crystal & space group & method & MAE/V [MJ/m³] & anisotropy energy E_ani [meV per magnetic atom] & μ₀H_K [T] & κ (magnetic hardness) & theoretical maximum energy product [kJ/m³] \\
\hline
MnAg2SrS4 & I-42m & r²SCAN + spin-orbit coupling & 0.39 & 0.42 & 4.4 & 3.14 & 10 \\